r2SCAN run on CaAg4Al4 [I4/m] finished: resistivity times mean free path along worst axis = 36.3 ×10⁻¹⁶ Ω m²
r2SCAN run on VFe6Sn [P4/mmm] finished: resistivity times mean free path along worst axis = 15.2 ×10⁻¹⁶ Ω m², spin polarisation of current = 57 %
r2SCAN run on Mg3PdAl3Sn2 [P-62m] finished: resistivity times mean free path along worst axis = 32.2 ×10⁻¹⁶ Ω m²
r2SCAN run on LaZnAl2 [Pnma] finished: resistivity times mean free path along worst axis = 22.8 ×10⁻¹⁶ Ω m²